Computed values

| Formula | Space group | System | Method | Density of electronic states g(E) within roughly 0.4 eV on either side of the Fermi level [states/eV per atom] |
|---|---|---|---|---|
| LaFeCoB2 | I-4m2 | Vac_La^0, supercell size: 25 atoms | DFT (r2SCAN) | 0.584 |